Calculated properties

When a parallel bilayer of WSi2N4 with its upper layer shifted 5/12 of the cell's long diagonal from AbBcBbA AbBcBbA stacking (sites lettered from the bottom, anions in capitals, AbBcBbA BcCaCcB is at 1/3) is calculated with r²SCAN+rVV10 (remark: not checked against measurements), the energy relative to AbBcBbA BcCaCcB stacking is 7.03 meV per unit cell, the vertical distance between the nearest atomic planes of adjacent layers is 3.042 angstrom and the electrostatic potential offset between vacuum plateaus (top minus bottom) is 87.5 mV.